DFT results

## HgAlGaS4 (mercury aluminum gallium sulfide) (space group I-4)
WC results
remark: doubtful: it includes the strain energy of another functional's geometry
energy of mixing from HgGa2S4 and HgAl2S4 in the I-4 structure: 0.446 meV/atom